compound & system & theory & remark & result \\
\hline
As_Ga near the interface of Al$_2$O$_3$-capped, cation-terminated In$_{0.5}$Ga$_{0.5}$As(001) & d = 0.6 Å into In$_{0.5}$Ga$_{0.5}$As, measured from interface 1 (Al$_2$O$_3$ on the upper, cation-terminated (001) face of In$_{0.5}$Ga$_{0.5}$As) & DFT-r2SCAN & one site in one model; one charge is only metastable; the same calculation in HSE06 missed its lab check & transition level above valence band of In0.5Ga0.5As (+2/+1) 0.21 eV; transition level above valence band of In0.5Ga0.5As (+1/0) -0.01 eV; transition level above valence band of In0.5Ga0.5As (0/-1) 1.39 eV \\
V_As near the interface of coherently strained In$_{0.5}$Al$_{0.5}$As on In$_{0.5}$Ga$_{0.5}$As(001) & 5.1 Å into In$_{0.5}$Al$_{0.5}$As from interface 1, local environment 2 Al + 2 In & DFT-HSE06 & one site in one model; one charge is only metastable; the defect moves or rebonds away from this site; not converged with the cell's size; this method missed its lab check & transition level above valence band of In0.5Ga0.5As (-1/-3) 1.21 eV; transition level below conduction band of In0.5Ga0.5As (-1/-3) -0.69 eV; transition level above valence band of In0.5Al0.5As (-1/-3) 1.43 eV; transition level below conduction band of In0.5Al0.5As (-1/-3) -0.09 eV \\
P substituting for In near the pseudomorphic In$_{0.5}$Ga$_{0.5}$As/InP(001) interface & 3.8 Å from the interface 1 plane, in InP, coordinated to 4 P & HISS & one site in one model; one charge is only metastable; the same calculation in HSE06 missed its lab check & transition level above valence band of In0.5Ga0.5As (0/-1) 1.48 eV \\